compound	space group	system	experimental value	theory	remark	result
cubic ScTiIr6B	#216	-	-	DFT-PBE	-	E_f -0.7 eV atom⁻¹
Si7C3	R3m	+1.5% biaxial strain in the (0001) plane, other dimensions held	-	DFT-PBE	-	average nearest-neighbor distance 2.002 angstrom; shortest bond length from C to its first coordination sphere 1.908 angstrom; first-shell C bond distance (max.) 1.999 angstrom
cubic rubidium fluoride	#225	-	bulk modulus = 28.02 GPa (rock salt, single crystal, 300 K, adiabatic, ultrasonic pulse)	MACE-MPA-0+D3(BJ) (machine-learned potential)	-	bulk modulus K 26 GPa
SiWO5	Pm	-	-	DFT-PBEsol	doubtful	harmonic average of the effective mass of holes over crystal directions 3.575 m_e